DFT results

## reaction CrO₂Cl₂(g) + SiH₄(g) → CrO₂(SiH₃)Cl(g) + HCl(g)
ωB97M-V//ωB97X-D3(BJ) results
Eckart tunneling correction factor for the highest transition state at 100 °C: 1.4
Eckart tunneling correction factor for the highest transition state at 200 °C: 1.2
Eckart tunneling correction factor for the highest transition state at 300 °C: 1.1
Eckart tunneling correction factor for the highest transition state at 400 °C: 1.1

## the reaction H2O* → OH* + H* on Al/Ni-terminated NiAl(110)
harmonic transition-state theory on RPBE//rev-vdW-DF2 results
log10 of the forward rate coefficient in s⁻¹ at 200 °C: 6.8
log10 of the forward rate coefficient in s⁻¹ at 300 °C: 7.7
log10 of the forward rate coefficient in s⁻¹ at 400 °C: 8.4
log10 of the reverse rate constant in s⁻¹ at 300 °C, per site at unit coverages: 5.2
log₁₀ of the surface reaction probability per collision from the gas phase at 300 °C: -6.1

## zinc-blende indium monophosphide in F4̄3m, tin substitutional on phosphorus (Sn(P)), each chemical potential set to the energy per atom of the pure element
rev-vdW-DF2 with HSE06 band edges results
remark: not checked against measurements
formation energy for E_F in the middle of the band gap: 1.91 eV
lowest-formation-energy charge state at midgap: -1 e

## gaseous Al(SiH3)3, name: tris(silyl)aluminium
PBE0-D3(BJ)//ωB97X-D3(BJ) results
remark: not checked against measurements
vertical ionization energy: 8.95 eV
adiabatic ionization energy: 8.17 eV
vertical first electron affinity: 1.27 eV
EA_adiab: 1.60 eV
anion VDE: 2.17 eV

## SiBrN(CH3)2 adsorbed on Si-terminated Mo3Si(110)
r²SCAN+rVV10//rev-vdW-DF2 results
remark: the same calculation in rev-vdW-DF2 missed its lab check
E_form relative to CH₄, NH₃, SiH₄, HBr and H₂ gases: -0.71 eV

## Al on the Si site at the coincidence interface between B20 CoSi(001) and Ti-terminated TiN(111), area per solute 1.15 nm², supercell with 6:15 surface cells, rotation angle 0°, in-plane strains in TiN of 1.5% and -2.4%
DFT (PBEsol) results
remark: the same calculation in r2SCAN missed its lab check; an idealized interface, with no sites tried inside the TiN; the interface was relaxed in a higher electronic state; the conductor would break within itself first
Rice-Wang change in work of separation per solute atom, solute on the CoSi fracture surface (negative if embrittling): 0.18 eV

## O-Al2 dangling bond near the amorphous-Al₂O₃/monolayer-MoS₂ heterointerface, in the amorphous Al₂O₃, 1.2 Å away from interface 1
HSE06+D3(BJ) results
remark: one site in one model; a metastable level; this method missed its lab check
trap level E_t(0/-1) measured from E_V of the MoS₂ monolayer: 0.31 eV
transition level below conduction band of monolayer MoS2 (0/-1): 1.81 eV
0/-1 CTL referenced to the VBM of amorphous Al₂O₃: 0.90 eV
depth of the (0/-1) defect level below the conduction band edge of amorphous Al₂O₃: 4.54 eV

## Si3N4 on the polar faces of Al0.25Ga0.75N, mean line of the regular N atoms inside the Al0.25Ga0.75N in a stack
PBEsol on HSE06 geometries results
remark: one small model of the interface
σ of the initial-state N 1s core-level shifts over atoms: 0.23 eV

## Cu2O(100) with 5.6 bridging OH per nm² (a model of copper's native oxide), carrying the product of Ru(EtCp)2 → C14H17Ru* + H* (by C-H scission, and then H2O leaves to the gas, taking the surface's OH with it), H2 adsorbed, 1.43 nm² periodic slab model
transition-state theory on HSE06-D3(BJ)//r²SCAN+rVV10 results
remark: not checked against measurements; the precursor's own reaction is doubtful; the reference surface relaxed to a lower form
common logarithm of k_des in s⁻¹ for the molecularly adsorbed species leaving intact at 150 °C: 12.7
common logarithm of k_des in s⁻¹ for the molecularly adsorbed species leaving intact at 250 °C: 12.8
common logarithm of k_des in s⁻¹ for the molecularly adsorbed species leaving intact at 350 °C: 12.8
common logarithm of k_des in s⁻¹ for the molecularly adsorbed species leaving intact at 450 °C: 12.8

## hydroxylated α-cristobalite SiO₂(101) (single silanols, 4.9 OH/nm²), band of the antisymmetric N-C stretch of CH3 bonded to N (mixed with the rock of CH3 bonded to N; skeletal bend at Si bonded to C, two N and O; the lower in wavenumber of 2 such; one mode per cell) at the reacting site after the step O-H* + SiMe2(NMe2)2 → O-SiMe(NMe2)2* + CH4, slab model with a cell area of 1.6 nm²
r²SCAN+rVV10 results
remark: the product may have lower forms
⟨d⟩ of the stretching bonds: 1.467 Å
bond-projected interatomic force constant in Cartesian coordinates: 19.0 eV/Å²
relative weight of the specified vibration in the band: 38 %

## HfZrO₄ (hafnium zirconate) in Pc, iron substitutional on hafnium (Fe(Hf)), polar orthorhombic phase, Hf and Zr in alternate (001) planes, charge +2, spin 2, about C1 symmetry, nucleus: O with 1 Fe at 1.85 Å, 2 Zr at 2.19 to 2.65 Å and 1 Hf at 2.35 Å, 1.85 Å from the atom with the most spin
HSE06 hybrid DFT results
remark: a lower, rearranged state exists; the ground state is unsure
¹⁷O A-tensor eigenvalue of smallest magnitude: -7.71 MHz
oxygen-17 hyperfine interaction tensor eigenvalue with the middle absolute value: 8.48 MHz
¹⁷O principal hyperfine coupling constant (largest in magnitude): -10.3 MHz
core-polarization contribution to the ¹⁷O isotropic hyperfine coupling constant: -0.17 MHz

## Ge dangling bond (backed by two O and one Ge) with added H near the interface of GeO2 on Ge(001) (model 2), in the amorphous GeO₂, 1.2 Å away from interface 1
r2SCAN meta-GGA results
remark: one site in one model; a lower structure may be missing; not checked against measurements
hydrogen binding energy at ε_F = ε_VBM(Ge), taking interstitial H at a depth of 8.6 Å in Ge as the reference (positive when binding is favourable): 1.99 eV
binding energy E_B (reference: H interstitial 8.6 Å into the Ge, E_F = (E_C + E_V)/2 in Ge, positive means bound): 2.26 eV
BE vs. interstitial H at depth 8.6 Å in Ge (E_F at Ge CB edge, positive = bound): 2.26 eV

## RhO adsorbate on Rh(111)
rev-vdW-DF2 results
q_Bader(ads): -0.46 e
adsorption-induced work function change at a coverage of one adsorbate per 1.01 nm²: -0.33 eV
maximum harmonic vibrational wavenumber of the adsorbate: 457 cm^-1

## acidic Si–N hydrolysis (cluster: Si(CH₃)₂(NH₂)-NHSiH₃, model for: SiCN, etchant: aq. H₃O⁺), with 3 extra explicit water molecules and 1 M etchant, via an associative route
ωB97M-V/SMD//B3LYP-D4 results
remark: this method missed its lab check
free energy of the pre-reaction complex with respect to the isolated reactants at 25 °C: -26.5 kJ mol⁻¹
Gibbs energy change at 25 °C on going from the separated reactants to transition state 1 (Si-O formation accompanied by 2 H transfers): 20.5 kJ mol⁻¹
G(first intermediate, adduct) − G(separated reactants) at 25 °C: 14.1 kJ mol⁻¹
Gibbs energy ΔG of transition state 2 (transfer of hydrogen) relative to the infinitely separated reactants at 25 °C: 14.2 kJ mol⁻¹
G(INT2, adduct) − G(separated reactants) at 25 °C: -41.4 kJ mol⁻¹
Gibbs free energy of TS3 (Si-N bond cleavage) relative to the separated reactants at 25 °C: -31.2 kJ mol⁻¹

## Al in Fm-3m, Re on Al's site at the intrinsic stacking fault on (111)
RPBE on rescaled r²SCAN geometries (VASP) results
remark: not checked against measurements; the reference site may not be converged
ΔE_seg (site adjacent to the fault plane, nearest position, negative = segregation favored): 0.081 eV
segregation energy at the lowest-energy site near the fault (negative = bound): -0.098 eV

## bare Cu(111), tetrakis(dimethylamido)hafnium adsorbed on a full inhibitor layer of ethanol (bound by EtOH → C2H5O* + ½ H2; 4.7 per nm²), 1.48 nm² cell
transition-state theory on optB88-vdW//r²SCAN+rVV10 results
remark: not checked against measurements; with estimated vibrations
common logarithm of k_des in s⁻¹ for the molecularly adsorbed species leaving intact at 150 °C: 10.6
common logarithm of k_des in s⁻¹ for the molecularly adsorbed species leaving intact at 250 °C: 12.3